{"compound": "TiVO4", "space_group": "Cm", "method": "PBE", "d_min(V–any atom) [Å]": 1.711}